CuNi2Ir (space group I4/mmm, #139)
functional: optB88-vdW
calculated VBM–CBM gap: 0.0 eV

Zn2HgCdTe4 (space group I-4, #82), uniaxially strained by +1.5% along [110]
functional: HSE06@PBE
calculated VBM–CBM gap: 1.3 eV

Fe2SrP4O14 (space group P-1, #2), (001)-layered antiferromagnetic order
functional: PBEsol0
calculated VBM–CBM gap: 4.5 eV

GeSiO4 (space group I4_1md, #109), uniaxially strained by -0.5% along [110]
functional: revPBE+D3(BJ)
calculated VBM–CBM gap: 3.0 eV